Computed values

bare (0001) β-Si3N4, F atom (bonded to Si of the surface) of reacted hexafluorobutadiene (split into C2F3 (on N and Si), C2F2 (on N and Si) and F (on Si)), coverage = 0.67/nm2
functional: r²SCAN on r²SCAN+rVV10 geometries
remark: the surface is metastable, as it has a lower form; other products may be lower
net Bader charge of the fluorine atom in the ground state: -0.83 e
Bader atomic charge q(F) in the core-hole final state, hole charge counted: -0.02 e
Bader electrons gained by the adsorbate upon core-hole creation (overestimates the charge transfer): 0.14

fluorinated monoclinic HfO2(001), with 7.6 bridging F per nm², F atom (in ClF2; bonded to Cl; F-Cl 1.65 Å) of reacted ClF3 (split into ClF2 (on O) and F (on Hf)), coverage 0.95 per nm²
functional: r²SCAN on r²SCAN+rVV10 geometries
remark: one of several forms of this termination; the surface is metastable, as it has a lower form; other products may be lower; less sure, as electrons probably drifted into a level that the hole pulls down
Bader atomic charge q(F) in the core-hole final state, hole charge counted: 0.12 e
Bader electrons gained by the adsorbate upon core-hole creation (overestimates the charge transfer): 0.28